- triclinic LiSr2Mg2AlN4 (P1): DFT (r2SCAN) ΔHf -0.97 eV per atom
- Ba3Sc2H6O3 (R-3c): DFT (r2SCAN) ΔHf -1.66 eV per atom
- monoclinic Co4SiP3(011) (Pm): DFT (r2SCAN) r2SCAN E_ads(H2, molecular) -0.07 eV
- trigonal MgBe2(PO4)2 (P-3): r²SCAN+U, scaled to measurement Mn²⁺ luminescence energy from r2SCAN+U 2.12 eV